First-principles data

At the r²SCAN level, an O atom (neighbours Ga at 1.82 Å (which has 4 O), Ga at 1.88 Å (4 O), In at 2.28 Å (6 O); 2.59 Å from the defect) at an O vacancy (charge 0; the missing O was bonded to 2 In and 1 Ga; nearest metals In at 1.7 Å, In at 2.1 Å, Ga at 2.4 Å, Ga at 3.1 Å and Ga at 3.4 Å) in InGaZnO4 quenched into the amorphous state at 270 K ps⁻¹ (remark: such values missed their lab check; a learned potential made the glass; the structure isn't a minimum in HSE06) shows an oxygen-17 quadrupolar coupling C_Q of 5.88 MHz and an EFG tensor asymmetry of 0.52.